Calculated properties

With HSE06 with spin-orbit coupling where it matters, at 300 K, we obtain for Al₃PS₃ in Pmn2₁ a density of states effective mass of holes calculated with the HSE06 hybrid functional of 2.79 m_0.
Calculations on MgInAlP₂Se in Pc (carriers: holes) with HSE06 with spin-orbit coupling where it matters, at 300 K yield a density of states effective mass of holes calculated with the HSE06 hybrid functional of 1.17 m_0.
Calculations on CdBeSe2 in Pna21 (carriers: holes) with HSE06 with spin-orbit coupling where it matters, at 300 K yield a density of states effective mass of holes calculated with the HSE06 hybrid functional of 0.68 m_0.
Calculations on Li2Ni31O32 in R-3m (carriers: holes) with HSE06 with spin-orbit coupling where it matters, at 300 K (remark: without spin-orbit coupling) yield a density of states effective mass of holes calculated with the HSE06 hybrid functional of 1.24 m_0.
With HSE06 with spin-orbit coupling where it matters, at 300 K, we obtain for ordered BeTe₀.₅Se₀.₅ in I-42d a density of states effective mass of holes calculated with the HSE06 hybrid functional of 0.54 m_0.
With HSE06 with spin-orbit coupling where it matters, at 300 K, we obtain for AgCuBeGeS₄ in I-4 a density of states effective mass of holes calculated with the HSE06 hybrid functional of 1.63 m_0.
With HSE06 with spin-orbit coupling where it matters, at 300 K, we obtain for BiIF2 in P-3m1 a density of states effective mass of holes calculated with the HSE06 hybrid functional of 1.42 m_0.
With HSE06 with spin-orbit coupling where it matters, at 300 K, we obtain for Mg₄InPTe₄ in Cmc2₁ (carriers: holes) a density of states effective mass of holes calculated with the HSE06 hybrid functional of 1.08 m_0.